DFT results

[HSE] an O vacancy with 2 N in place of 2 O beside it near the interface of amorphous HfO2 on amorphous In3GaZn2O8, 0.1 Å into the amorphous HfO2 from interface 1 (remark: one site in one model; the defect moves or rebonds away from this site; this method missed its lab check): isotropic N-14 hyperfine coupling constant of the atom with the largest spin density, charge state +3 = 20.2 MHz